## bare Co(0001), surface Co atom (bonded to 9 Co, and to Mo of the adsorbate; level with the adsorbate-free surface's top heavy atom; one of 2 alike) beside the adsorbed product of the step MoCl3* → MoCl2* + Cl* (earlier: MoCl5 dissociates at its bond to Cl, then the fragment gives Cl to the face), coverage 1.19 per nm²
r2SCAN ΔSCF on r2SCAN+rVV10 geometries results
remark: its lab check passed, but had no case like this; the product may have lower forms; about the mean of a spin-split line
binding energy offset of the cobalt 2p3/2 photoemission peak from the substrate's own peak: 0.26 eV
Co 2p3/2 XPS shift due to initial-state effects, measured from the substrate's own peak: 0.13 eV
final-state term of ΔEB(Co 2p3/2) relative to the substrate peak: 0.13 eV